HSE06 run on 4H-SiC (P63mc), interstitial O, in the lowest form on its migration path (remark: a rival form or path lies close; not checked against measurements) finished: P_min (q = 0), lowest principal value of the elastic dipole tensor Pij (P > 0 for expansion) = 3.0 eV, P2 (q = 0), elastic dipole tensor eigenvalue with P1 ≤ P2 ≤ P3 (positive for expansion) = 7.7 eV, largest eigenvalue of the defect force-dipole tensor at charge 0 (positive when the defect expands the lattice) = 31.7 eV
DD-r2SCAN run on beta-Si3N4 (P63/m), Pb incorporated on the Si sublattice (Pb_Si), lowest-energy structure taken separately for each charge (remark: not checked against measurements) finished: lowest eigenvalue of the elastic dipole tensor in charge state -2, with the Fermi level at the VBM (positive for lattice expansion) = 9.7 eV, middle of the three eigenvalues of the elastic dipole P, charge state q = -2, Fermi level pinned at the VBM, P > 0 for expansion = 11.6 eV, maximum eigenvalue of the elastic dipole tensor Pij for q = -2 and EF = E_VBM (positive = expansive) = 36.8 eV
HSE06 run on ordered Hf0.5Zr0.5O2 (Pc), N–Si defect pair (N_O–Si_Hf), alloy with ordered site occupancies, energetically preferred defect structure taken separately for each charge (remark: not checked against measurements) finished: lowest eigenvalue of the elastic dipole tensor in charge state +3, with the Fermi level at the VBM (positive for lattice expansion) = -8.5 eV, middle of the three eigenvalues of the elastic dipole P, charge state q = +3, Fermi level pinned at the VBM, P > 0 for expansion = -0.3 eV, maximum eigenvalue of the elastic dipole tensor Pij for q = +3 and EF = E_VBM (positive = expansive) = 2.7 eV
HSE06 run on BN (F-43m), Co incorporated on the B sublattice (Co_B), lowest-energy structure taken separately for each charge (remark: not checked against measurements) finished: lowest eigenvalue of the elastic dipole tensor in charge state +1, with the Fermi level at the VBM (positive for lattice expansion) = 15.2 eV, middle of the three eigenvalues of the elastic dipole P, charge state q = +1, Fermi level pinned at the VBM, P > 0 for expansion = 15.5 eV, maximum eigenvalue of the elastic dipole tensor Pij for q = +1 and EF = E_VBM (positive = expansive) = 26.6 eV
HSEsol run on corundum (Al2O3), aluminum–oxygen divacancy (V_Al–V_O), lowest-energy structure taken separately for each charge (remark: the supercell may bias an open shell's anisotropy; not checked against measurements) finished: P_min (q = 0), lowest principal value of the elastic dipole tensor Pij (P > 0 for expansion) = 1.5 eV, P2 (q = 0), elastic dipole tensor eigenvalue with P1 ≤ P2 ≤ P3 (positive for expansion) = 6.0 eV, largest eigenvalue of the defect force-dipole tensor at charge 0 (positive when the defect expands the lattice) = 10.7 eV
r2SCAN run on wurtzite GaN, As–vacancy defect pair (As_N–V_Ga), lowest-energy structure taken separately for each charge (remark: not checked against measurements) finished: lowest eigenvalue of the elastic dipole tensor in charge state -2, with the Fermi level at the VBM (positive for lattice expansion) = 1.8 eV, middle of the three eigenvalues of the elastic dipole P, charge state q = -2, Fermi level pinned at the VBM, P > 0 for expansion = 11.9 eV, maximum eigenvalue of the elastic dipole tensor Pij for q = -2 and EF = E_VBM (positive = expansive) = 20.4 eV
r2SCAN run on β-Ga2O3 (C2/m), Ti–O defect pair (Ti_Ga–O_i), lowest-energy structure taken separately for each charge (remark: the pair may not be bound; the supercell may bias an open shell's anisotropy; not checked against measurements) finished: lowest eigenvalue of the elastic dipole tensor in charge state +2, with the Fermi level at the VBM (positive for lattice expansion) = 6.8 eV, middle of the three eigenvalues of the elastic dipole P, charge state q = +2, Fermi level pinned at the VBM, P > 0 for expansion = 11.3 eV, maximum eigenvalue of the elastic dipole tensor Pij for q = +2 and EF = E_VBM (positive = expansive) = 13.0 eV
HSE06 run on m-ZrO2, H–O defect pair (H_i–O_i), lowest-energy structure taken separately for each charge (remark: the pair may not be bound; not checked against measurements) finished: lowest eigenvalue of the elastic dipole tensor in charge state -3, with the Fermi level at the VBM (positive for lattice expansion) = 3.0 eV, middle of the three eigenvalues of the elastic dipole P, charge state q = -3, Fermi level pinned at the VBM, P > 0 for expansion = 7.5 eV, maximum eigenvalue of the elastic dipole tensor Pij for q = -3 and EF = E_VBM (positive = expansive) = 14.2 eV
r2SCAN run on C (Fd-3m), substitutional O (O_C), lowest-energy structure taken separately for each charge (remark: the spin is unsure) finished: P_min (q = 0), lowest principal value of the elastic dipole tensor Pij (P > 0 for expansion) = -2.9 eV, P2 (q = 0), elastic dipole tensor eigenvalue with P1 ≤ P2 ≤ P3 (positive for expansion) = 17.7 eV, largest eigenvalue of the defect force-dipole tensor at charge 0 (positive when the defect expands the lattice) = 21.3 eV
DD-r2SCAN run on m-HfO2, C–C defect pair (C_O–C_O), lowest-energy structure taken separately for each charge (remark: the supercell may bias an open shell's anisotropy; not checked against measurements) finished: lowest eigenvalue of the elastic dipole tensor in charge state +1, with the Fermi level at the VBM (positive for lattice expansion) = -2.2 eV, middle of the three eigenvalues of the elastic dipole P, charge state q = +1, Fermi level pinned at the VBM, P > 0 for expansion = 1.3 eV, maximum eigenvalue of the elastic dipole tensor Pij for q = +1 and EF = E_VBM (positive = expansive) = 8.3 eV
r2SCAN run on L12 Al3Sc (Pm-3m), Ag incorporated on the Al sublattice (Ag_Al) (remark: not checked against measurements) finished: lowest eigenvalue of the elastic dipole tensor (positive for lattice expansion) = 0.4 eV, intermediate eigenvalue of the elastic dipole tensor (positive for lattice expansion) = 1.9 eV, elastic dipole tensor, max. principal value (> 0 for expansion) = 1.9 eV
r2SCAN run on rutile SnO2 (P42/mnm), Mg incorporated on the Sn sublattice (Mg_Sn), lowest-energy structure taken separately for each charge (remark: not checked against measurements) finished: lowest eigenvalue of the elastic dipole tensor in charge state -2, with the Fermi level at the VBM (positive for lattice expansion) = 0.1 eV, middle of the three eigenvalues of the elastic dipole P, charge state q = -2, Fermi level pinned at the VBM, P > 0 for expansion = 0.4 eV, maximum eigenvalue of the elastic dipole tensor Pij for q = -2 and EF = E_VBM (positive = expansive) = 4.9 eV
r2SCAN run on hexagonal La2O3 (P-3m1), Al incorporated on the La sublattice (Al_La), lowest-energy structure taken separately for each charge (remark: the supercell may bias an open shell's anisotropy; not checked against measurements) finished: lowest eigenvalue of the elastic dipole tensor in charge state +1, with the Fermi level at the VBM (positive for lattice expansion) = -12.2 eV, middle of the three eigenvalues of the elastic dipole P, charge state q = +1, Fermi level pinned at the VBM, P > 0 for expansion = -10.1 eV, maximum eigenvalue of the elastic dipole tensor Pij for q = +1 and EF = E_VBM (positive = expansive) = 1.9 eV
RPBE run on θ-CuAl2 (I4/mcm), W incorporated on the Al sublattice (W_Al) (remark: not checked against measurements) finished: lowest eigenvalue of the elastic dipole tensor (positive for lattice expansion) = -4.1 eV, intermediate eigenvalue of the elastic dipole tensor (positive for lattice expansion) = -2.0 eV, elastic dipole tensor, max. principal value (> 0 for expansion) = -0.6 eV
DD-r2SCAN run on InGaZnO4 (P2/m), F–Li defect pair (F_O–Li_Zn), ordered cation distribution, stable (not metastable) configuration for each charge state (remark: not checked against measurements) finished: P_min (q = 0), lowest principal value of the elastic dipole tensor Pij (P > 0 for expansion) = -3.8 eV, P2 (q = 0), elastic dipole tensor eigenvalue with P1 ≤ P2 ≤ P3 (positive for expansion) = -0.6 eV, largest eigenvalue of the defect force-dipole tensor at charge 0 (positive when the defect expands the lattice) = -0.5 eV
r2SCAN run on wurtzite AlN, C–Si defect pair (C_N–Si_Al), lowest-energy structure taken separately for each charge (remark: the pair may not be bound; not checked against measurements) finished: lowest eigenvalue of the elastic dipole tensor in charge state +2, with the Fermi level at the VBM (positive for lattice expansion) = -6.3 eV, middle of the three eigenvalues of the elastic dipole P, charge state q = +2, Fermi level pinned at the VBM, P > 0 for expansion = 0.2 eV, maximum eigenvalue of the elastic dipole tensor Pij for q = +2 and EF = E_VBM (positive = expansive) = 12.6 eV
r2SCAN run on wurtzite ZnO (P63mc), C on O's site next to a vacancy of O, in the lowest form on its migration path (remark: a rival form or path lies close; not checked against measurements) finished: P_min (q = 0), lowest principal value of the elastic dipole tensor Pij (P > 0 for expansion) = -3.2 eV, P2 (q = 0), elastic dipole tensor eigenvalue with P1 ≤ P2 ≤ P3 (positive for expansion) = 7.7 eV, largest eigenvalue of the defect force-dipole tensor at charge 0 (positive when the defect expands the lattice) = 9.4 eV
r2SCAN run on bixbyite In2O3, N incorporated on the O sublattice (N_O), lowest-energy structure taken separately for each charge (remark: the supercell may bias an open shell's anisotropy; not checked against measurements) finished: P_min (q = 0), lowest principal value of the elastic dipole tensor Pij (P > 0 for expansion) = 1.3 eV, P2 (q = 0), elastic dipole tensor eigenvalue with P1 ≤ P2 ≤ P3 (positive for expansion) = 1.9 eV, largest eigenvalue of the defect force-dipole tensor at charge 0 (positive when the defect expands the lattice) = 4.3 eV
HSE06 run on Si-I, Al–Li defect pair (Al_Si–Li_i), lowest-energy structure taken separately for each charge finished: P_min (q = 0), lowest principal value of the elastic dipole tensor Pij (P > 0 for expansion) = 5.9 eV, P2 (q = 0), elastic dipole tensor eigenvalue with P1 ≤ P2 ≤ P3 (positive for expansion) = 5.9 eV, largest eigenvalue of the defect force-dipole tensor at charge 0 (positive when the defect expands the lattice) = 7.7 eV
PBEsol run on zinc-blende ZnS, interstitial H atom (H_i), in the most stable geometry along its diffusion pathway (remark: not checked against measurements) finished: lowest eigenvalue of the elastic dipole tensor in charge state -1, with the Fermi level at the VBM (positive for lattice expansion) = -0.2 eV, middle of the three eigenvalues of the elastic dipole P, charge state q = -1, Fermi level pinned at the VBM, P > 0 for expansion = 1.3 eV, maximum eigenvalue of the elastic dipole tensor Pij for q = -1 and EF = E_VBM (positive = expansive) = 2.4 eV
PBEsol run on B1 MgO, Cl–vacancy defect pair (Cl_O–V_O), in the most stable geometry along its diffusion pathway (remark: a rival form or path lies close; not checked against measurements) finished: lowest eigenvalue of the elastic dipole tensor in charge state +1, with the Fermi level at the VBM (positive for lattice expansion) = 13.4 eV, middle of the three eigenvalues of the elastic dipole P, charge state q = +1, Fermi level pinned at the VBM, P > 0 for expansion = 16.4 eV, maximum eigenvalue of the elastic dipole tensor Pij for q = +1 and EF = E_VBM (positive = expansive) = 16.4 eV
RPBE run on fcc Ir (Fm-3m), pair made of substitutional vanadium and a monovacancy, in the most stable geometry along its diffusion pathway (remark: a rival form or path lies close; the same calculation in PBEsol missed its lab check) finished: lowest eigenvalue of the elastic dipole tensor (positive for lattice expansion) = -14.5 eV, intermediate eigenvalue of the elastic dipole tensor (positive for lattice expansion) = -14.5 eV, elastic dipole tensor, max. principal value (> 0 for expansion) = -13.7 eV
HSE06 run on zinc-blende GaP, vacancy–H defect pair (V_P–H_i), lowest-energy structure taken separately for each charge (remark: not checked against measurements) finished: lowest eigenvalue of the elastic dipole tensor in charge state +2, with the Fermi level at the VBM (positive for lattice expansion) = 4.7 eV, middle of the three eigenvalues of the elastic dipole P, charge state q = +2, Fermi level pinned at the VBM, P > 0 for expansion = 6.5 eV, maximum eigenvalue of the elastic dipole tensor Pij for q = +2 and EF = E_VBM (positive = expansive) = 6.5 eV
r2SCAN run on alpha-quartz GeO2 (P3121), interstitial N atom (N_i), in the most stable geometry along its diffusion pathway (remark: a rival form or path lies close; not checked against measurements) finished: lowest eigenvalue of the elastic dipole tensor in charge state -1, with the Fermi level at the VBM (positive for lattice expansion) = -5.3 eV, middle of the three eigenvalues of the elastic dipole P, charge state q = -1, Fermi level pinned at the VBM, P > 0 for expansion = 3.9 eV, maximum eigenvalue of the elastic dipole tensor Pij for q = -1 and EF = E_VBM (positive = expansive) = 4.5 eV
DD-r2SCAN run on anatase TiO2 (I41/amd), Al–vacancy defect pair (Al_Ti–V_O), lowest-energy structure taken separately for each charge (remark: not checked against measurements) finished: lowest eigenvalue of the elastic dipole tensor in charge state +1, with the Fermi level at the VBM (positive for lattice expansion) = -2.7 eV, middle of the three eigenvalues of the elastic dipole P, charge state q = +1, Fermi level pinned at the VBM, P > 0 for expansion = 5.2 eV, maximum eigenvalue of the elastic dipole tensor Pij for q = +1 and EF = E_VBM (positive = expansive) = 9.3 eV
DD-r2SCAN run on CuAu-I ordered In0.5Ga0.5As (P-4m2), In vacancy (V_In), alloy with ordered site occupancies, energetically preferred defect structure taken separately for each charge (remark: not checked against measurements) finished: lowest eigenvalue of the elastic dipole tensor in charge state -1, with the Fermi level at the VBM (positive for lattice expansion) = -14.3 eV, middle of the three eigenvalues of the elastic dipole P, charge state q = -1, Fermi level pinned at the VBM, P > 0 for expansion = -14.3 eV, maximum eigenvalue of the elastic dipole tensor Pij for q = -1 and EF = E_VBM (positive = expansive) = -3.2 eV
RPBE run on theta-TaN (P-6m2), In on Ta's site (remark: not checked against measurements) finished: lowest eigenvalue of the elastic dipole tensor (positive for lattice expansion) = 8.9 eV, intermediate eigenvalue of the elastic dipole tensor (positive for lattice expansion) = 8.9 eV, elastic dipole tensor, max. principal value (> 0 for expansion) = 13.2 eV
PBEsol run on zinc-blende InP (F-43m), As on P's site next to a vacancy of P, in the lowest form on its migration path (remark: a rival form or path lies close; the same calculation in r2SCAN missed its lab check) finished: lowest eigenvalue of the elastic dipole tensor in charge state +1, with the Fermi level at the VBM (positive for lattice expansion) = -6.2 eV, middle of the three eigenvalues of the elastic dipole P, charge state q = +1, Fermi level pinned at the VBM, P > 0 for expansion = -1.0 eV, maximum eigenvalue of the elastic dipole tensor Pij for q = +1 and EF = E_VBM (positive = expansive) = 0.4 eV
HSE06 run on diamond-cubic Ge, P–P defect pair (P_Ge–P_Ge), lowest-energy structure taken separately for each charge (remark: the pair may not be bound) finished: lowest eigenvalue of the elastic dipole tensor in charge state +1, with the Fermi level at the VBM (positive for lattice expansion) = -5.4 eV, middle of the three eigenvalues of the elastic dipole P, charge state q = +1, Fermi level pinned at the VBM, P > 0 for expansion = -5.4 eV, maximum eigenvalue of the elastic dipole tensor Pij for q = +1 and EF = E_VBM (positive = expansive) = 5.1 eV
HSE06 run on α-quartz SiO2 (P3221), interstitial F, in its lowest form at each charge (remark: not checked against measurements) finished: lowest eigenvalue of the elastic dipole tensor in charge state -1, with the Fermi level at the VBM (positive for lattice expansion) = 0.8 eV, middle of the three eigenvalues of the elastic dipole P, charge state q = -1, Fermi level pinned at the VBM, P > 0 for expansion = 5.8 eV, maximum eigenvalue of the elastic dipole tensor Pij for q = -1 and EF = E_VBM (positive = expansive) = 11.0 eV
r2SCAN run on zinc-blende Si0.5Ge0.5, interstitial C atom (C_i), alloy with ordered site occupancies, energetically preferred defect structure taken separately for each charge (remark: not checked against measurements) finished: P_min (q = 0), lowest principal value of the elastic dipole tensor Pij (P > 0 for expansion) = -5.0 eV, P2 (q = 0), elastic dipole tensor eigenvalue with P1 ≤ P2 ≤ P3 (positive for expansion) = 5.0 eV, largest eigenvalue of the defect force-dipole tensor at charge 0 (positive when the defect expands the lattice) = 15.2 eV
r2SCAN run on fluorite-type CoSi2 (Fm-3m), Zr on Co's site (remark: not checked against measurements) finished: lowest eigenvalue of the elastic dipole tensor (positive for lattice expansion) = 9.5 eV, intermediate eigenvalue of the elastic dipole tensor (positive for lattice expansion) = 27.7 eV, elastic dipole tensor, max. principal value (> 0 for expansion) = 27.7 eV